With r²SCAN+U+rVV10, we obtain for trigonal NiTlNaCl6 (P-31c) a shortest Ni–Cl distance of 2.41 Å, a shortest Tl–Cl distance of 2.60 Å and a shortest Na–Cl distance of 2.79 Å.

With r2SCAN meta-GGA, we obtain for rhombohedral PdBi2CaO6 (R3) a Pugh's ductility index (B/G) of 4.49, a longitudinal wave speed cL of 4.03 km/s, a transverse elastic wave velocity vt of 1.67 km/s, a Debye sound velocity vD of 1.89 km/s, a TD of 233 K and a lower limit of lattice thermal conductivity of 0.70 W/(m·K).

Calculations on orthorhombic Zn2Sr2Si3 (Cmcm) with r2SCAN meta-GGA yield a density of states at the Fermi level of 0.23 per eV per atom.

With r2SCAN meta-GGA, we obtain for Sc3Ni4Sn2Si2 (Immm) an ε2^inter(0.5 eV) of 36, an ε2^inter(0.75 eV) of 19, an ε2^inter(1 eV) of 23, an ε2^inter(1.25 eV) of 22, an ε2^inter(1.5 eV) of 22 and an ε2^inter(2 eV) of 20.